Σ11(113) grain boundary in Cu with B at interstitial site 1 and H at interstitial site 2; r2SCAN (our DFT code, on a learned potential's structure); specific resistance: 0.8757 fΩ m²
Σ17(530) GB in Cu with C occupying interstitial position 1; LDA (CP2K, on a learned potential's structure); specific resistance: 0.3837 fΩ m²
Ru(10-12) GB with O_i at site 1; LDA (SIESTA, unrelaxed, basis: double-ζ polarised, transmission mesh ang: 130); specific resistance: 0.7059 fΩ m²
a Σ3(112) grain boundary in Mo with C in hole 1; LDA (SIESTA, on a learned potential's structure, single-ζ); specific resistance: 0.8942 fΩ m²
Σ5(210) grain boundary in molybdenum with oxygen replacing the host atom at both the large-volume and the small-volume site; r2SCAN (our DFT code, on a learned potential's structure); specific resistance: 1.938 fΩ m²
a Σ3 twist (110) grain boundary in Mo with S for its roomy atom; LDA (SIESTA, on a learned potential's structure, single-ζ); specific resistance: 0.8662 fΩ m²
Ir Σ11(332) GB with Cl substituted at both its most open and its most compressed site; LDA (CP2K, on a learned potential's structure); specific resistance: 0.7596 fΩ m²
Cu Σ5(210) GB + 2 O_i (sites 1, 2) + S_Cu (tight site); r2SCAN (CP2K, on a learned potential's structure); specific resistance: 18.94 fΩ m²
Ru (10-12) GB whose interstitial sites 1 and 3 are occupied by S and O solutes respectively; LDA (SIESTA, on a learned potential's structure, single-ζ); specific resistance: 0.8656 fΩ m²
Mo Σ3(112) GB with interstitial O (site 1) and substitutional S (large-volume site) in a 3× supercell; LDA (CP2K, unrelaxed, basis: double-ζ polarised); specific resistance: 0.9901 fΩ m²
clean Σ5(310) Cu GB; LDA (SIESTA, on a learned potential's structure, single-ζ); specific resistance: 0.1442 fΩ m²
Mo Σ3(111) grain boundary; LDA (CP2K, unrelaxed, minimal basis); specific resistance: 0.4827 fΩ m²
a (31-40) grain boundary in Ru, second form; LDA (CP2K, on a learned potential's structure); specific resistance: 0.9531 fΩ m²
Cu Σ3(111) GB (variant 2) + O_i (site 1, 9× cell); LDA (CP2K, unrelaxed, minimal basis); specific resistance: 0.3113 fΩ m²
Σ = 13 (510) copper grain boundary with S inserted into interstice 1; LDA (SIESTA, on a learned potential's structure, basis: double-ζ polarised, transmission mesh ang: 130); specific resistance: 0.4572 fΩ m²
Σ5(310) W GB with Si_W at the compressed site; r2SCAN (our DFT code, on a learned potential's structure); specific resistance: 2.040 fΩ m²
Σ5(210) grain boundary in Co with B in hole 1 and H in hole 2 and B in hole 3; LDA (SIESTA, relaxed, single-ζ); specific resistance: 1.134 fΩ m²
Σ = 5 (210) boundary in rhodium containing phosphorus in interstitial void 1; r2SCAN (CP2K, on a learned potential's structure); specific resistance: 0.516 fΩ m²
a Σ19(116) grain boundary in W with Si in hole 2 and S for its roomy atom; r2SCAN (our DFT code, on a learned potential's structure); specific resistance: 1.543 fΩ m²
a Σ19(331) grain boundary in Ir with S in hole 1; LDA (SIESTA, on a learned potential's structure, single-ζ); specific resistance: 0.8667 fΩ m²
Σ = 5 (210) boundary in iridium containing phosphorus in interstitial void 1; r2SCAN (CP2K, on a learned potential's structure); specific resistance: 0.6297 fΩ m²
a Σ7 twist (0001) grain boundary in Ru with C in hole 1 and S for its tight atom; r2SCAN (our DFT code, on a learned potential's structure); specific resistance: 0.6871 fΩ m²
a Σ9(114) grain boundary in Ir; LDA (CP2K, unrelaxed, minimal basis); specific resistance: 0.4056 fΩ m²
Si-doped Cu Σ19(331) grain boundary (interstitial site 1); r2SCAN (CP2K, on a learned potential's structure); specific resistance: 0.5248 fΩ m²
a Σ3(112) grain boundary in Mo with C in hole 3 and S for its tight atom, in a 2-fold cell; r2SCAN (our DFT code, on a learned potential's structure); specific resistance: 1.102 fΩ m²
a Σ7 twist (0001) grain boundary in Ru with C in hole 2; LDA (SIESTA, unrelaxed, minimal basis); specific resistance: 0.4714 fΩ m²
Mo Σ5(310) GB with interstitial O (site 1), interstitial C (site 3) and substitutional C (compressed site); LDA (SIESTA, unrelaxed, minimal basis); specific resistance: 0.9091 fΩ m²